DFT results

| formula | space group | system | method | average nearest-neighbor distance ⟨dNN⟩ [Å] | slab thickness between the outermost nuclei [Å] | shortest interatomic distance d_min [Å] |
|---|---|---|---|---|---|---|
| zinc-blende InSb | F-43m | (110) surface, 9.1 Å film | DFT-LDA | 2.788 | 7.480 | 2.776 |
| ordered Ta0.5Nb0.5As0.5P0.5 | Imm2 | (010) surface, slab thickness = 3.4 Å | DFT (PBE) | 2.458 | 4.781 | 2.416 |
| CoCuGe2 | Pmn21 | (100) surface, 5.3 Å film | DFT (PBE) | 2.338 | 3.572 | 2.287 |
| C54-TiSi2 | - | (001) surface, slab thickness = 6.4 Å | DFT (PBEsol) | 2.531 | 4.309 | 2.513 |